Simulation summary

Crystal; Space group; System; experimental value; Functional; Remark; Formation energy from the elements [eV atom⁻¹]
Zr₅Se₄; I4/m; -; -; r2SCAN+SOC; doubtful: it includes the strain energy of another functional's geometry; -1.29
WTiC₂; P31m; -; -; DFT (r2SCAN); -; -0.07
SrPtAl2Si; I4mm; -; -; SCAN+rVV10; doubtful: it includes the strain energy of another functional's geometry; -0.92
LaRuNiGa₂; P4/nmm; -; -; r2SCAN+rVV10; -; -0.52
magnesium monoxide; P6₃mc; -; MgO (NaCl type, Fm-3m): formation enthalpy -601.7 kJ/mol (298 K); DFT (r2SCAN); -; -2.84
RbYIn₂I₆; R3; -; -; PET-MAD-S 1.6 (machine-learned potential); -; -1.34
BaHOBr; Pnma; -; -; r2SCAN+rVV10; -; -2.32
LaBi₂Sc₃O₉; Cm; -; -; DFT-PBEsol; -; -2.71
Mg₃SiO; Imma; -; -; revTPSS; doubtful: it includes the strain energy of another functional's geometry; -1.07
Ta₂Mo₂CN; P-3m1; -; -; hybrid DFT (HSE06); doubtful: it includes the strain energy of another functional's geometry; -0.40
LuScNi₂Ga₄; Amm2; -; -; DFT-PBEsol; -; -0.69
In3GaSe4; -; sheet; -; vdW-DF-cx; doubtful: it includes the strain energy of another functional's geometry; -0.41
La₃NbO₇; Cmcm; -; -; DFT (r2SCAN); -; -3.65
stannous sulfide; Cmc2₁; -; SnS (Pnma): formation enthalpy -100 kJ/mol, or -0.518 eV/atom (298 K); DFT (LDA); doubtful: it includes the strain energy of another functional's geometry; -0.54
Ca₂Zn₃; Immm; -; -; DFT (r2SCAN); -; -0.28
TiMo₂W₃PtAl; P1; -; -; MACE-MPA-0 (machine-learned potential); -; -0.21
Zn4CuNiSe8; F-43m; -; -; DFT-PBEsol; -; -0.20
Zr4SiC2P; P-6m2; -; -; PET-OMat-S (machine-learned potential); -; -0.97
CaLaPt4In2; P-6m2; -; -; DFT (r2SCAN); -; -0.92
BaCaZnBi2; Cmc21; -; -; DFT (LDA); doubtful: it includes the strain energy of another functional's geometry; -0.76
SrCaAl₂O₅; Cm; -; -; DFT-PBEsol; -; -3.06
LaYBi; I4/mmm; -; -; SevenNet-0 (machine-learned potential); -; -0.68
Sn₂S₂SeTe; Pm; free-standing 2D crystal, 1-layer; -; rev-vdW-DF2; -; -0.24
La₂SbO₂; I4/mmm; -; -; DFT (r2SCAN); -; -2.95